Calculated properties

With r2SCAN, we obtain for an In atom (bonded to 5 O at 2.09 to 2.24 Å) in amorphous In-Ga-Zn oxide (In:Ga:Zn = 10:1:1) (defect-free, quenched sample 6) (remark: such values missed their lab check, which had only other elements; a learned potential made the glass) a ¹¹⁵In C_Q of 339 MHz and an electric field gradient asymmetry parameter of 0.47.
Calculations on an In atom (with a share of the trapped electrons; neighbours O at 2.16, 2.26, 2.27, 2.29 and 2.29 Å; nearest metal Zn at 3.13 Å; 1.96 Å from the defect) at an O vacancy (charge 0; the missing O was bonded to 3 In; nearest metals In at 2.0 Å, In at 2.3 Å, In at 2.6 Å, Zn at 3.2 Å and Zn at 3.3 Å) in amorphous In-Zn-O with In:Zn = 1:1 with LAK on r2SCAN geometries (remark: such values missed their lab check, which had only other elements; a learned potential made the glass; it may ionize in a larger cell) yield a ¹¹⁵In C_Q of -99 MHz and an electric field gradient asymmetry parameter of 0.21.
Calculations on an In atom (bonded to 5 O at 2.07 to 2.16 Å) in amorphous In-Ga-O with In:Ga = 1:5 (non-defective cell, melt-quench realization 6) with r2SCAN (remark: such values missed their lab check, which had only other elements; a learned potential made the glass) yield a ¹¹⁵In C_Q of 330 MHz and an electric field gradient asymmetry parameter of 0.13.
With LAK on r2SCAN geometries, we obtain for an In atom (neighbours O at 2.06, 2.13, 2.19, 2.22 and 2.22 Å; nearest metal Ga at 3.04 Å; 1.96 Å from the defect) at an O vacancy (charge +2; the missing O was bonded to 2 In, 1 Ga and 1 Zn; nearest metals In at 2.0 Å, Ga at 2.1 Å, In at 2.6 Å, Zn at 2.8 Å and Zn at 3.2 Å) in amorphous In-Ga-Zn oxide (In:Ga:Zn = 3:1:2) (remark: such values missed their lab check, which had only other elements; a learned potential made the glass; includes a lasting rearrangement of the glass) a ¹¹⁵In C_Q of -81 MHz and an electric field gradient asymmetry parameter of 0.72.
With r2SCAN, we obtain for an In atom (bonded to 5 O; 3.53 Å from the defect) at an O vacancy with one H 3.7 Å away (charge -1; as H on metal; the missing O was bonded to 2 In and 2 Zn; the metals nearest to the vacant site are Zn at 1.8 Å, In at 2.0 Å, Zn at 2.3 Å, In at 2.7 Å and In at 3.4 Å) in a-InGaZnO (In:Ga:Zn = 5:1:6) (remark: such values missed their lab check, which had only other elements; a learned potential made the glass; it may ionize in a larger cell; metals trap two of the electrons, and in HSE06 such forms are almost never as stable as charge +1) a ¹¹⁵In C_Q of 220 MHz and an electric field gradient asymmetry parameter of 0.14.
With HSE06 on r2SCAN geometries, we obtain for an In atom (bonded to 6 O at 2.05 to 2.38 Å) in amorphous In-Ga-Zn oxide (In:Ga:Zn = 1:2:1) (defect-free, quenched sample 8) (remark: such values missed their lab check, which had only other elements; a learned potential made the glass; the sign means little, as η is near 1) a ¹¹⁵In C_Q of 203 MHz.
Calculations on an In atom (bonded to 6 O at 2.10 to 2.57 Å) in a-InGaZnO (In:Ga:Zn = 3:2:1) (non-defective cell, melt-quench realization 8) with HSE06 on r2SCAN geometries (remark: such values missed their lab check, which had only other elements; a learned potential made the glass) yield a ¹¹⁵In C_Q of 272 MHz.
Calculations on an In atom (bonded to 5 O; to 4 O without the defect; 3.65 Å from the defect) at an O vacancy (charge +2; the missing O was bonded to 3 In; nearest metals In at 2.5 Å, In at 2.6 Å, In at 2.6 Å, In at 3.4 Å and In at 3.4 Å) in amorphous In-Zn-O with In:Zn = 5:1 with LAK on r2SCAN geometries (remark: such values missed their lab check, which had only other elements; a learned potential made the glass) yield a ¹¹⁵In C_Q of 303 MHz.
Calculations on an In atom (with a share of the trapped electrons; neighbours O at 2.14, 2.23, 2.23 and 2.32 Å; nearest metal In at 2.97 Å; 1.98 Å from the defect) at an O vacancy holding one H (charge -1; as H on metal; the missing O was bonded to 3 In and 1 Zn; nearest metals In at 1.6 Å, In at 2.0 Å, Zn at 2.1 Å, In at 2.7 Å and In at 3.4 Å) in a-InGaZnO (In:Ga:Zn = 5:1:3) with r2SCAN (remark: such values missed their lab check, which had only other elements; a learned potential made the glass; it may ionize in a larger cell; metals trap two of the electrons, and in HSE06 such forms are almost never as stable as charge +1) yield a ¹¹⁵In C_Q of 272 MHz and an electric field gradient asymmetry parameter of 0.33.
Calculations on an In atom (bonded to 5 O at 2.04 to 2.52 Å) in amorphous InGaZnO4 (cooled at 3 K/ps) (defect-free, quenched sample 6) with r2SCAN (remark: such values missed their lab check, which had only other elements; a learned potential made the glass) yield a ¹¹⁵In C_Q of -261 MHz and an electric field gradient asymmetry parameter of 0.54.
With r2SCAN, we obtain for an In atom (bonded to 5 O; 3.62 Å from the defect) at an O vacancy (charge +2; the missing O was bonded to 2 In and 2 Ga; nearest metals Ga at 2.3 Å, Ga at 2.3 Å, In at 2.4 Å, In at 2.4 Å and In at 3.6 Å) in amorphous In-Ga oxide (In:Ga = 2:1) (remark: such values missed their lab check, which had only other elements; a learned potential made the glass) a ¹¹⁵In C_Q of 134 MHz and an electric field gradient asymmetry parameter of 0.27.
With LAK on r2SCAN geometries, we obtain for an In atom (bonded to 6 O; 3.18 Å from the defect) at an O vacancy with one H 2.6 Å away (charge -1; as H on metal; the missing O was bonded to 1 In, 1 Ga and 2 Zn; the metals nearest to the vacant site are Ga at 1.6 Å, In at 1.7 Å, Zn at 2.2 Å, Zn at 2.3 Å and Zn at 3.6 Å) in a-InGaZnO (In:Ga:Zn = 2:1:1) (remark: such values missed their lab check, which had only other elements; a learned potential made the glass; metals trap two of the electrons, and in HSE06 such forms are almost never as stable as charge +1) a ¹¹⁵In C_Q of -218 MHz.